compound, space group, theory, E_form [eV atom⁻¹]
La2C2F, No. 15, r2SCAN meta-GGA, -1.45
Cd2GaBi5, No. 8, r2SCAN+rVV10, 0.11